Computed values

- BH3(ads) → BH2(ads) + H(ads) on Rh(111) with 1.3 nm⁻² of preadsorbed hexafluoroacetylacetonate, 1.57 nm² cell, hfac: hexafluoroacetylacetonate: harmonic transition-state theory on RPBE//rev-vdW-DF2 log10 of the forward rate constant in s⁻¹ (200 °C) 13.0, log10 of the forward rate constant in s⁻¹ (300 °C) 13.1, log10 of the forward rate constant in s⁻¹ (400 °C) 13.1, log10 of the backward rate constant in s⁻¹ (300 °C, per site at unit coverages) 11.4
- the reaction Ru(chd)(CO)3* → Ru(chd)(CO)2* + CO* on Ru(10-15) precovered with 5.9 NH per nm², 1.69 nm² cell, chd: 1,3-cyclohexadiene: harmonic transition-state theory on RPBE//rev-vdW-DF2 (remark: the layer rearranges into a higher form than its reference, and a lower one may exist; an adsorbed state may be short-lived; the search may have missed a lower arrangement of the layer; may be too fast, as any rise to the separated fragments isn't counted) log10 of the forward rate constant in s⁻¹ (200 °C) 11.4, log10 of the forward rate constant in s⁻¹ (300 °C) 11.7, log10 of the forward rate constant in s⁻¹ (400 °C) 12.0
- reaction Si2H6* → 2 SiH3* on Si-terminated IrSi(011) (axes b < a < c) precovered with 5.1 F per nm², periodic surface cell of 1.57 square nanometres: harmonic transition-state theory on rev-vdW-DF2 (remark: this method missed its lab check on clean surfaces' barriers; an adsorbed state may be short-lived; it may split as it lands; only an estimate, as no saddle converged; further bonds break past the saddle) log10 of the forward rate constant in s⁻¹ (200 °C) 5.9, log10 of the forward rate constant in s⁻¹ (300 °C) 7.1, log10 of the forward rate constant in s⁻¹ (400 °C) 8.0
- CHNC(ads) → CH(ads) + CN(ads) on mixed-terminated (Co/Si) CoSi2(110): harmonic transition-state theory on rev-vdW-DF2 (remark: this method missed its lab check on barriers) log10 of the forward rate constant in s⁻¹ (200 °C) 1.5, log10 of the forward rate constant in s⁻¹ (300 °C) 3.6, log10 of the forward rate constant in s⁻¹ (400 °C) 5.1, log10 of the backward rate constant in s⁻¹ (300 °C, per site at unit coverages) 2.4
- the reaction HCHO* → HCO* + H* on Si/Ti-terminated Ti5Si3(0001): harmonic transition-state theory on r2SCAN+rVV10//rev-vdW-DF2 (remark: the same calculation in rev-vdW-DF2 missed its lab check on barriers; run without spin, with rev-vdW-DF2's change with spin added; the program warned about an electronic state) log10 of the forward rate constant in s⁻¹ (200 °C) 4.8, log10 of the forward rate constant in s⁻¹ (300 °C) 6.3, log10 of the forward rate constant in s⁻¹ (400 °C) 7.3, log10 of the backward rate constant in s⁻¹ (300 °C, per site at unit coverages) -5.4, log10 of the reaction probability per collision from the gas (300 °C) 0.0
- reaction Ir(C2H4)2(acac)* → Ir(C2H4)(acac)* + C2H4* on Ir(211) precovered with 4.4 Al per nm², 1.82 nm² cell, acac: acetylacetonate: harmonic transition-state theory on optB88-vdW//rev-vdW-DF2 (remark: the same calculation in rev-vdW-DF2 missed its lab check on clean surfaces' barriers; an adsorbed state may be short-lived; DFT didn't follow the whole path; may be too fast, as any rise to the separated fragments isn't counted) log10 of the forward rate constant in s⁻¹ (200 °C) 7.8, log10 of the forward rate constant in s⁻¹ (300 °C) 9.0, log10 of the forward rate constant in s⁻¹ (400 °C) 9.8
- SiF4* → SiF3* + F* on Ru/Si-terminated CsCl-type RuSi(110) with 3.1 Cl/nm² preadsorbed, periodic surface cell of 0.97 square nanometres: harmonic transition-state theory on RPBE//rev-vdW-DF2 (remark: DFT didn't follow the whole path; the reactant is unbound in this method, so this means little) log10 of the forward rate constant in s⁻¹ (200 °C) -0.7, log10 of the forward rate constant in s⁻¹ (300 °C) 1.5, log10 of the forward rate constant in s⁻¹ (400 °C) 3.0
- Al(CH3)2Cl* → Al(CH3)Cl* + CH3* on the (110) face of CoAl, Al/Co-terminated, with 3.3 PF3 nm⁻² preadsorbed, periodic surface cell of 0.91 square nanometres: harmonic transition-state theory on rev-vdW-DF2 (remark: this method missed its lab check on clean surfaces' barriers; an adsorbate has partly split; may be too fast, as any rise to the separated fragments isn't counted) log10 of the forward rate constant in s⁻¹ (200 °C) 10.2, log10 of the forward rate constant in s⁻¹ (300 °C) 10.5, log10 of the forward rate constant in s⁻¹ (400 °C) 10.8
- reaction AlH3(N(CH3)3)* → AlH3* + N(CH3)3* on Al-terminated Al3Ti(110) precovered with 10.0 Cl per nm², periodic surface cell of 1.4 square nanometres: harmonic transition-state theory on rev-vdW-DF2 (remark: this method missed its lab check on clean surfaces' barriers; the surface itself rearranges; an adsorbed state may be short-lived; it may split as it lands; the layer has a lower arrangement that the search missed; the barrier may be too high, as the path starts above the reactants' lowest state; the saddle has no imaginary mode on a rigid slab; the layer rearranges into a higher form than its reference, and a lower one may exist; may include a further rebuilding of the surface; may be too fast, as any rise to the separated fragments isn't counted) log10 of the forward rate constant in s⁻¹ (200 °C) -7.4, log10 of the forward rate constant in s⁻¹ (300 °C) -3.7, log10 of the forward rate constant in s⁻¹ (400 °C) -1.1
- Ta(CH3)3(NH2)Cl2* + H* → Ta(CH3)2(NH2)Cl2* + CH4* on the N-terminated ε-TaN(10-11) surface: harmonic transition-state theory on rev-vdW-DF2 (remark: this method missed its lab check on barriers; a bond is so stretched that an adsorbate may be little more than its pieces; a pose with a barely broken bond is lower; the barrier may be far too high, as the path may not begin at the reactant's lowest pose; the path may not begin at the reactant's pose; no saddle, as the path falls straight to the products) log10 of the forward rate constant in s⁻¹ (200 °C, per site at unit coverages) -1.4, log10 of the forward rate constant in s⁻¹ (300 °C, per site at unit coverages) 1.1
- reaction NiCp2* → Ni(Cp)* + (Cp)* on Ni/Si-terminated NiSi(111) precovered with 5.2 CH3 per nm², periodic surface cell of 1.54 square nanometres: harmonic transition-state theory on r2SCAN+rVV10//rev-vdW-DF2 (remark: the same calculation in rev-vdW-DF2 missed its lab check on clean surfaces' barriers; a lower path, on which other bonds change too, may exist; DFT didn't follow the whole path; the saddle is mainly another motion than the bond's breaking; may be too fast, as any rise to the separated fragments isn't counted) log10 of the forward rate constant in s⁻¹ (200 °C) -5.3, log10 of the forward rate constant in s⁻¹ (300 °C) -2.1, log10 of the forward rate constant in s⁻¹ (400 °C) 0.2, log10 of the reaction probability per collision from the gas (300 °C, if the layer doesn't block it) -18.6
- the reaction N2H4* → 2 NH2* on Mo(110) precovered with 6.2 I per nm², 1.12 nm² cell: harmonic transition-state theory on rev-vdW-DF2 (remark: this method missed its lab check on clean surfaces' barriers; only an estimate, as no saddle converged) log10 of the forward rate constant in s⁻¹ (200 °C) 7.1, log10 of the forward rate constant in s⁻¹ (300 °C) 8.3, log10 of the forward rate constant in s⁻¹ (400 °C) 9.1, log10 of the backward rate constant in s⁻¹ (300 °C, per site at unit coverages) -14.1
- reaction SiCl2OC(CH3)(CHC(CH3)(O))* ⟶ acac* + SiCl2* on a ScSi(010) slab terminated by Sc and Si (cell axes ordered c < a < b), acac: acetylacetonate: harmonic transition-state theory on r2SCAN+rVV10//rev-vdW-DF2 (remark: the same calculation in rev-vdW-DF2 missed its lab check on barriers; the barrier may be too low, as DFT didn't follow the whole path) log10 of the forward rate constant in s⁻¹ (200 °C) 3.2, log10 of the forward rate constant in s⁻¹ (300 °C) 5.1, log10 of the forward rate constant in s⁻¹ (400 °C) 6.4, log10 of the backward rate constant in s⁻¹ (300 °C, per site at unit coverages) 0.0
- reaction Ti(CH3)Cl3* → TiCl3* + CH3* on Si-terminated C54-TiSi2(111) precovered with 5.9 I per nm², periodic surface cell of 1.36 square nanometres: harmonic transition-state theory on r2SCAN+rVV10//rev-vdW-DF2 (remark: the same calculation in rev-vdW-DF2 missed its lab check on clean surfaces' barriers; an adsorbed state may be short-lived; the layer has a lower arrangement that the search missed; only an estimate, as no saddle converged; may be too fast, as any rise to the separated fragments isn't counted) log10 of the forward rate constant in s⁻¹ (200 °C) 5.9, log10 of the forward rate constant in s⁻¹ (300 °C) 6.8, log10 of the forward rate constant in s⁻¹ (400 °C) 7.4
- dissociation of BH2N(C(CH3)(NCH(CH3)2))(CH(CH3)2)* into BHN(C(CH3)(NCH(CH3)2))(CH(CH3)2)* and H* on the Cu(111) surface: harmonic transition-state theory on optB88-vdW//rev-vdW-DF2 (remark: the same calculation in rev-vdW-DF2 missed its lab check on barriers; a lower, chelated state may have been missed) log10 of the forward rate constant in s⁻¹ (200 °C) 6.7, log10 of the forward rate constant in s⁻¹ (300 °C) 7.8, log10 of the forward rate constant in s⁻¹ (400 °C) 8.7
- the reaction OC(O)CC(O)O* → CC(O)O* + CO2* on Pt(111): harmonic transition-state theory on r2SCAN+rVV10//rev-vdW-DF2 (remark: the same calculation in rev-vdW-DF2 missed its lab check on barriers) log10 of the forward rate constant in s⁻¹ (200 °C) 5.9, log10 of the forward rate constant in s⁻¹ (300 °C) 7.3, log10 of the forward rate constant in s⁻¹ (400 °C) 8.3, log10 of the backward rate constant in s⁻¹ (300 °C, per site at unit coverages) -3.2
- reaction Al(N(CH3)2)3* → Al(N(CH3)2)2* + N(CH3)2* on Al/Sc-terminated Al3Sc(111) precovered with 2.0 (MeCp) per nm², periodic surface cell of 2.03 square nanometres: harmonic transition-state theory on RPBE//rev-vdW-DF2 (remark: the surface itself rearranges; may be too fast, as any rise to the separated fragments isn't counted; the reactant is unbound in this method, so this means little) log10 of the forward rate constant in s⁻¹ (200 °C) 8.1, log10 of the forward rate constant in s⁻¹ (300 °C) 9.0, log10 of the forward rate constant in s⁻¹ (400 °C) 9.5
- reaction Al(iPr-amd)(C2H5)* → Al(iPr-amd)* + C2H5* on Al/Cu-terminated η2-CuAl(001) (axes b < c < a), iPr-amd: N,N'-diisopropylacetamidinate: harmonic transition-state theory on RPBE//rev-vdW-DF2 log10 of the forward rate constant in s⁻¹ (200 °C) 13.0, log10 of the forward rate constant in s⁻¹ (300 °C) 13.1, log10 of the forward rate constant in s⁻¹ (400 °C) 13.1, log10 of the backward rate constant in s⁻¹ (300 °C, per site at unit coverages) 11.6
- CH2NH2* → CHNH2* + H* over the clean Al-terminated D023-ZrAl3(110) surface: harmonic transition-state theory on rev-vdW-DF2 (remark: this method missed its lab check on barriers) log10 of the forward rate constant in s⁻¹ (200 °C) -0.3, log10 of the forward rate constant in s⁻¹ (300 °C) 2.0, log10 of the forward rate constant in s⁻¹ (400 °C) 3.6, log10 of the backward rate constant in s⁻¹ (300 °C, per site at unit coverages) 8.4
- reaction Hf(CH3O)(MeCp)2(NH3)* → Hf(CH3OH)(MeCp)2(NH2)* on Hf/N-terminated HfN(100): harmonic transition-state theory on r2SCAN+rVV10//rev-vdW-DF2 (remark: the same calculation in rev-vdW-DF2 missed its lab check on barriers; the path's real top is probably higher; only an estimate, as no saddle converged) log10 of the forward rate constant in s⁻¹ (200 °C) 2.0, log10 of the forward rate constant in s⁻¹ (300 °C) 3.7, log10 of the forward rate constant in s⁻¹ (400 °C) 4.9, log10 of the backward rate constant in s⁻¹ (300 °C) 8.4
- cyclo[CH2CH2CH2CH2CH2]* + * → cyclo[CH2CH2CH2CH2CH]* + H* on RuAl(110) (Al/Ru-terminated): harmonic transition-state theory on r2SCAN+rVV10//rev-vdW-DF2 (remark: the same calculation in rev-vdW-DF2 missed its lab check on barriers; the slab's lower magnetic state isn't used) log10 of the forward rate constant in s⁻¹ (200 °C) 6.7, log10 of the forward rate constant in s⁻¹ (300 °C) 7.8, log10 of the forward rate constant in s⁻¹ (400 °C) 8.5, log10 of the backward rate constant in s⁻¹ (300 °C, per site at unit coverages) 3.9, log10 of the reaction probability per collision from the gas (300 °C) -1.6
- the reaction MoI4* → MoI3* + I* on Si-terminated tetragonal MoSi2(112) precovered with 8.1 Cl per nm², 1.24 nm² cell: harmonic transition-state theory on r2SCAN+rVV10//rev-vdW-DF2 (remark: the same calculation in rev-vdW-DF2 missed its lab check on clean surfaces' barriers; the surface itself rearranges; it may split as it lands; the layer has a lower arrangement that the search missed; the layer rearranges into a higher form than its reference, and a lower one may exist; may include a further rebuilding of the surface; no saddle, and the path may rise further; may be too fast, as any rise to the separated fragments isn't counted) log10 of the forward rate constant in s⁻¹ (200 °C) -6.9, log10 of the forward rate constant in s⁻¹ (300 °C) -3.7, log10 of the forward rate constant in s⁻¹ (400 °C) -1.4
- reaction Cu(dmap)2* + H* → Cu(dmap)* + Hdmap* on Al/Cu-terminated θ-CuAl2(101), Hdmap: 1-dimethylamino-2-propanol, dmap: 1-dimethylamino-2-propoxide: harmonic transition-state theory on rev-vdW-DF2 (remark: this method missed its lab check on barriers; a bond is so stretched that an adsorbate may be little more than its pieces; the barrier may be far too high, as the path may not begin at the reactant's lowest pose; only an estimate, as no saddle converged) log10 of the forward rate constant in s⁻¹ (200 °C, per site at unit coverages) 5.1, log10 of the forward rate constant in s⁻¹ (300 °C, per site at unit coverages) 6.5, log10 of the forward rate constant in s⁻¹ (400 °C, per site at unit coverages) 7.5
- the reaction MoH(Cp)* → MoH* + (Cp)* on Si-terminated Mo5Si3(110): harmonic transition-state theory on RPBE//rev-vdW-DF2 (remark: the saddle has no imaginary mode on a rigid slab) log10 of the forward rate constant in s⁻¹ (200 °C) -16.8, log10 of the forward rate constant in s⁻¹ (300 °C) -11.5, log10 of the forward rate constant in s⁻¹ (400 °C) -7.9, log10 of the backward rate constant in s⁻¹ (300 °C, per site at unit coverages) 10.7
- reaction Ni(iPr-amd)2* → Ni(CH3CH(CH3)NC(CH3)NC(CH3)CH3)(iPr-amd)* + H* on Al-terminated Ni2Al3(10-11), iPr-amd: N,N'-diisopropylacetamidinate: harmonic transition-state theory on r2SCAN+rVV10//rev-vdW-DF2 (remark: the same calculation in rev-vdW-DF2 missed its lab check on barriers; the barrier may be far too high, as the path may not begin at the reactant's lowest pose) log10 of the forward rate constant in s⁻¹ (200 °C) -2.5, log10 of the forward rate constant in s⁻¹ (300 °C) 0.3, log10 of the forward rate constant in s⁻¹ (400 °C) 2.2, log10 of the backward rate constant in s⁻¹ (300 °C, per site at unit coverages) -2.6, log10 of the reaction probability per collision from the gas (300 °C) 0.0
- the reaction HCl* → Cl* + H* on Si-terminated Mo3Si(110) precovered with 8.9 Cl per nm², 1.35 nm² cell: harmonic transition-state theory on optB88-vdW//rev-vdW-DF2 (remark: the same calculation in rev-vdW-DF2 missed its lab check on clean surfaces' barriers; the layer rearranges into a higher form than its reference, and a lower one may exist) log10 of the forward rate constant in s⁻¹ (200 °C) -2.4, log10 of the forward rate constant in s⁻¹ (300 °C) -0.1, log10 of the forward rate constant in s⁻¹ (400 °C) 1.6, log10 of the backward rate constant in s⁻¹ (300 °C, per site at unit coverages) 4.0, log10 of the reaction probability per collision from the gas (300 °C, if the layer doesn't block it) -12.4